Simulation summary

formula	space group	measured	method	result
ferrite (iron)	-	saturation moment per atom = 2.219 μB (bcc)	WC	net moment 2.16 μB per atom
CdZn2Sn	F-43m	-	r²SCAN+D3(BJ)	mean Fermi velocity 10.99 10⁵ m/s